First-principles data

* stack of α-In2Se3-type Ga2Se3 (fourfold side down), α-In2Se3-type Ga2Se3 (fourfold side up) and α-In2Se3-type Ga2Se3 (fourfold side up) (bottom to top) in AbBcA BaCcB CbAaC stacking, bottom-up stacking notation, uppercase anions: DFT (LDA) (remark: not checked against measurements; rough, as the gap is nearly or fully closed) E_VBM − E_vac (top side) -4.024 eV, conduction band minimum relative to the top vacuum level -3.964 eV
* the gas-phase reaction HF + Si(OH)(OSiH3)3 → H2O + SiF(OSiH3)3, second reactant: a molecular model of a lone silanol; surface modeled: silica: transition-state theory with Eckart tunneling on PBE0-D3(BJ)//ωB97X-D3(BJ) (remark: not checked against measurements) log10 rate constant (cm3 molecule-1 s-1, 100 °C, high-P limit) -24.3, log10 rate constant (cm3 molecule-1 s-1, 200 °C, high-P limit) -22.2, log10 rate constant (cm3 molecule-1 s-1, 300 °C, high-P limit) -20.8, log10 rate constant (cm3 molecule-1 s-1, 400 °C, high-P limit) -19.8